Calculated properties

- α-AlF3(11-20), reaction Al* + 3 F* + 3 Hacac(g) → Al vacancy + Al(acac)3(g) + 3 HF(g) at a top Al atom (originally bonded to 5 F), 1.39 nm² cell: r²SCAN+rVV10 (remark: this method missed its lab check on which materials etch) overall reaction energy, normalized per atom removed 3.06 eV
- CH3NH2 adsorbed on Cu(111): rev-vdW-DF2 (remark: this method missed its lab check on binding energies) adsorption Gibbs free energy ΔG_ads(T, p) at T = 200 °C and p = 10 Pa, harmonic approximation 0.39 eV, adsorption Gibbs free energy ΔG_ads(T, p) at T = 300 °C and p = 10 Pa, harmonic approximation 0.63 eV, adsorption Gibbs free energy ΔG_ads(T, p) at T = 400 °C and p = 10 Pa, harmonic approximation 0.86 eV
- amorphous InGaZnO4 (cooled at 270 K/ps), O atom (bonded to 3 Ga; 2.89 Å from the defect) at an O vacancy holding one H (charge -1; as H on metal; the missing O was bonded to 2 In and 1 Ga; nearest metals Zn at 1.5 Å, In at 1.9 Å, Zn at 2.1 Å, Zn at 2.6 Å and Ga at 3.0 Å): HSE06 on r²SCAN geometries (remark: such values missed their lab check; a learned potential made the glass; metals trap two of the electrons, and in HSE06 such forms are almost never as stable as charge +1; includes a lasting rearrangement of the glass; the sign means little, as η is near 1) ¹⁷O quadrupolar coupling constant C_Q -4.11 MHz
- AlN (amorphous), one H2 molecule, at one cell's bottleneck, in a ring of 3 Al and 3 N atoms, centred 1.78 Å from the nearest atom of the undisturbed glass, closest contact H to Al 1.76 Å: rev-vdW-DF2 on r²SCAN+rVV10 geometries (remark: not checked against measurements; a learned potential made the glass; for the intact gas, which may also react with the glass) E_a for permeation (highest transition state on the easiest route through the glass vs. the free gas) 3.87 eV, overall diffusion barrier along the optimal minimum-energy path (MEP) through the glass, referenced to the lowest-energy site 3.69 eV
- the gas-phase ion-pair formation e⁻ + MoI4 → MoI3⁺ + I⁻ + e⁻: PBE0-D3(BJ)//ωB97X-D3(BJ) (remark: not checked against measurements) thermodynamic threshold (T = 0 K) 7.59 eV
- neutral B atom interacting with a neutral Pd atom in vacuum, lowest electronic state found, relative to the separate atoms: scalar-relativistic MP2 (remark: not checked against measurements; less sure, as one determinant describes the pair poorly) pair interaction energy at an interatomic distance of 0.7 Å 164.3 eV
- zinc-blende SiC, v_Si-v_C pair, 3C polytype, charge 0, spin 1, about C3v symmetry, nucleus: Si with 4 C at 1.88 to 1.89 Å, 4.72 Å from the atom with the most spin, mean of 3 alike: DD-PBE0 on HSE06 geometries (remark: the isotropic part lacks core polarization) Si-29 contact hyperfine constant 0.81 MHz, b(²⁹Si) (A∥ = a + 2b) -0.08 MHz
- gaseous TaOF3⁻, doublet, anion of: trifluorooxotantalum: ωB97X-D3(BJ) Ta–O interatomic distance 1.747 Å, smallest tantalum–fluorine internuclear separation (central atom to ligand) 1.938 Å, longest Ta(center)–F(ligand) distance 1.970 Å, minimum bond angle θ(F–Ta–F) 90 °, largest ∠F–Ta–F 146 °, θ_min(F–Ta–O) 104 °